First-principles data

DFT (PBEsol) gives a neutral La interstitial in La2Pt6Pd2P in Cm, monoclinic (33-atom cell) a density of states within about 0.4 eV of the Fermi level of 0.443 states/eV per atom. DFT (PBEsol) gives Eu-site Sr in EuNiSi2 in Cmcm, orthorhombic (1 in 8) (remark: not the ground state) a density of states within about 0.4 eV of the Fermi level of 1.653 states/eV per atom, a spin polarisation near the Fermi level of 74.14 %, a net spin moment of the cell of 46.87 μB and a largest spin moment on one atom of 6.590 μB. TM predicts that CaLa2InO in P4/mmm has a density of states within about 0.4 eV of the Fermi level of 0.576 states/eV per atom. HISS+SOC gives Al-site Ta in Ti2AlN MAX phase (1 in 8) a density of states within about 0.4 eV of the Fermi level of 0.325 states/eV per atom. DFT (r2SCAN) predicts that In substituting for Cu (site 1 of 2) in Sr2Cu3O5 in Cmmm (1 in 12) has a density of states within about 0.4 eV of the Fermi level of 0.203 states/eV per atom. optPBE-vdW predicts that ZrPd6Si4 in P-6m2 has a density of states within about 0.4 eV of the Fermi level of 0.411 states/eV per atom. DFT (PBEsol) predicts that a neutral In vacancy defect (site 1 of 3) in In3Al3N4As2 in Cm, monoclinic (36-atom cell) has a density of states within about 0.4 eV of the Fermi level of 0.151 states/eV per atom. DFT (PBEsol) predicts that CuInCr4Se8 in I-4m2 has a density of states within about 0.4 eV of the Fermi level of 0.258 states/eV per atom, a spin polarisation near the Fermi level of 74.35 % and a largest spin moment on one atom of 2.888 μB. HISS predicts that a neutral O vacancy defect (site 1 of 5) in Zr2O in P312, trigonal (36-atom cell) has a density of states within about 0.4 eV of the Fermi level of 0.267 states/eV per atom. r2SCAN+SOC predicts that Zr4ZnInC2 in P-6m2, hexagonal has a density of states within about 0.4 eV of the Fermi level of 0.519 states/eV per atom. PBEsol+SOC gives a neutral Nb vacancy defect in Nb2CuSn in P4/mmm, tetragonal (32-atom cell) a density of states within about 0.4 eV of the Fermi level of 0.573 states/eV per atom. DFT (r2SCAN) gives a neutral Cr vacancy (site 2 of 4) in Zr3Cr8Al in P3m1 (36-atom cell) a density of states within about 0.4 eV of the Fermi level of 0.946 states/eV per atom. DFT (r2SCAN) predicts that P substituting for C (site 3 of 3) in Sn3Si4C3 in P1 (1 in 9) has a density of states within about 0.4 eV of the Fermi level of 0.183 states/eV per atom. r2SCAN+SOC predicts that CuGa2Te4 in P-42m, tetragonal has a density of states within about 0.4 eV of the Fermi level of 0.415 states/eV per atom. r2SCAN+SOC gives Mg-site Pb in BaCaMg in C2/m, monoclinic (1 in 12) (remark: doubtful: the average over energy may be far from the value at the Fermi level itself, and can even change the other way) a density of states within about 0.4 eV of the Fermi level of 1.126 states/eV per atom. hybrid DFT (HSE06) gives Te-site Br (next to 3 Hf) in a sheet of Hf3SnSe6Te2 (1 in 6) a density of states within about 0.4 eV of the Fermi level of 0.103 states/eV per atom. r2SCAN+rVV10 predicts that Ag substituting for Mg (next to 1 Bi, 1 In and 10 Mg) in Mg14InBi in P-6m2 (1 in 42) (remark: doubtful) has a density of states within about 0.4 eV of the Fermi level of 0.372 states/eV per atom. hybrid DFT (HSE06) gives Ga-site Cd in Ca2InGaN2 in P4mm, tetragonal (1 in 4) (remark: doubtful) a density of states within about 0.4 eV of the Fermi level of 0.146 states/eV per atom. hybrid DFT (HSE06) gives a neutral Mg vacancy (site 1 of 2) in Mg7TiH16 in Fm-3m (24-atom cell) (remark: doubtful: the run may have ended in a false, metastable or unconverged electronic or spin state) a density of states within about 0.4 eV of the Fermi level of 0.131 states/eV per atom, a spin polarisation near the Fermi level of 61.14 %, a net spin moment of the cell of 0.565 μB and a largest spin moment on one atom of 0.239 μB. DFT (PBEsol) gives Y2Au in Pnma, orthorhombic a density of states within about 0.4 eV of the Fermi level of 0.856 states/eV per atom. hybrid DFT (HSE06) predicts that Mg-site Li (site 4 of 4) in Ba3SrMg8 in R3m, rhombohedral (1 in 32) has a density of states within about 0.4 eV of the Fermi level of 0.763 states/eV per atom. DFT (PBEsol) gives Ba2Au4Ga3Sn in P-4m2, tetragonal a density of states within about 0.4 eV of the Fermi level of 0.486 states/eV per atom. BEEF-vdW predicts that a neutral Ag vacancy (12-fold site) in Mg5HfAg4 in P4/mmm (40-atom cell) has a density of states within about 0.4 eV of the Fermi level of 0.472 states/eV per atom. r2SCAN+D3(BJ)-ATM predicts that a neutral O vacancy in BaSrMgTaO6 in F-43m (40-atom cell) has a density of states within about 0.4 eV of the Fermi level of 0.536 states/eV per atom.